Calculations on MoO2(acac)2 adsorbed on Mo(321) precovered with 1.2 acac per nm² (1.67 nm² cell, acac: acetylacetonate) with optB88-vdW//rev-vdW-DF2 (remark: the same calculation in rev-vdW-DF2 missed its lab check on clean surfaces) yield an adsorption energy ΔE$_{ads}$ (exothermic negative) of -6.11 eV.

Calculations on NO adsorbed on chlorinated m-HfO$_2$($\bar{1}$11) (2.3 nm⁻² terminal Cl, 6.9 nm⁻² bridging Cl) (molecular adsorption, coverage 0.76 nm⁻²) with r²SCAN+rVV10 (remark: not checked against measurements) yield an adsorbate binding energy E$_b$ (more negative = stronger binding) of -0.19 eV.

Calculations on Cl* on Si-terminated TaSi$_2$(10$\bar{1}$2) with Ta preadsorbed at a coverage of 17.7 nm⁻² (slab cell with a surface area of 1.53 nm²) with rev-vdW-DF2 (remark: this method missed its lab check on clean surfaces; the surface itself rearranges; an adsorbed state may be short-lived; the layer has a lower arrangement that the search missed) yield an adsorption energy ΔE$_{ads}$ (exothermic negative) of -4.97 eV.

Calculations on BH$_3$* on Rh(100) with rev-vdW-DF2 (remark: this method missed its lab check) yield an adsorption energy ΔE$_{ads}$ (exothermic negative) of -2.87 eV.

Calculations on Ir(MeCp)(cod) adsorbed on Ir(111) precovered with 3.7 N per nm² (1.61 nm² cell, cod: 1,5-cyclooctadiene) with RPBE//rev-vdW-DF2 (remark: the same calculation in rev-vdW-DF2 missed its lab check on clean surfaces) yield an adsorption energy ΔE$_{ads}$ (exothermic negative) of 0.11 eV and a change in E$_{ads}$ with respect to the pristine surface (positive = less strongly bound) of -0.33 eV.

Calculations on Pt(CH2CHCH2)2 adsorbed on Si-terminated PtSi(011) (axes b < a < c) precovered with 3.8 N(CH3)2 per nm² (slab cell with a surface area of 1.58 nm²) with optB88-vdW//rev-vdW-DF2 (remark: the same calculation in rev-vdW-DF2 missed its lab check on clean surfaces) yield an adsorption energy ΔE$_{ads}$ (exothermic negative) of -2.01 eV.

Calculations on SiH2(NEt2)2 adsorbed on bare Cu2O(111) (molecular adsorption, coverage 0.81 nm⁻²) with RPBE-D3//r²SCAN+rVV10 (remark: not checked against measurements; at best metastable, as a reacted form is lower in r2SCAN+rVV10) yield an adsorbate binding energy E$_b$ (more negative = stronger binding) of -2.09 eV.

Calculations on adsorbed Co(CO)$_4$ on CoAl(110) (mixed Al/Co termination, CH$_3$ precoverage 4.4 nm⁻²) (slab cell with a surface area of 0.91 nm²) with r²SCAN+rVV10//rev-vdW-DF2 (remark: the same calculation in rev-vdW-DF2 missed its lab check on clean surfaces; the layer rearranges into a higher form than its reference, and a lower one may exist; a pose with a barely broken bond is lower; an adsorbed state may be short-lived; it may split as it lands; the slab's lower magnetic state isn't used) yield an adsorption energy ΔE$_{ads}$ (exothermic negative) of -3.21 eV and a change in E$_{ads}$ with respect to the pristine surface (positive = less strongly bound) of 0.86 eV.

With ωB97M-V//r²SCAN+rVV10, we obtain for BCl$_3$(ads) on bare monoclinic-phase WO$_3$(001) (molecular adsorption, coverage 0.92 nm⁻²) (remark: not checked against measurements) an adsorbate binding energy E$_b$ (more negative = stronger binding) of -0.96 eV.

Calculations on ZnEt2 adsorbed on InP(100)-(2×2), ending in P dimers with one H each (coverage 0.72 per nm², intact) with rev-vdW-DF2//r²SCAN+rVV10 (remark: not checked against measurements) yield an adsorbate binding energy E$_b$ (more negative = stronger binding) of -0.65 eV.

Calculations on atomic Cl adsorbed on Ru/Si-terminated CsCl-type RuSi(110) precovered with 6.2 P per nm² (0.97 nm² cell) with optB88-vdW//rev-vdW-DF2 (remark: the same calculation in rev-vdW-DF2 missed its lab check on clean surfaces; the surface itself rearranges) yield an adsorption energy ΔE$_{ads}$ (exothermic negative) of -3.08 eV and a change in E$_{ads}$ with respect to the pristine surface (positive = less strongly bound) of -0.09 eV.

With rev-vdW-DF2, we obtain for Si$_2$H$_6$ on Cp-covered CoSi(100) (mixed Co/Si termination, initially 1.9 Cp ligands per nm²) (slab cell with a surface area of 1.56 nm²) (remark: this method missed its lab check on clean surfaces; it may split as it lands) an adsorption energy ΔE$_{ads}$ (exothermic negative) of -2.32 eV.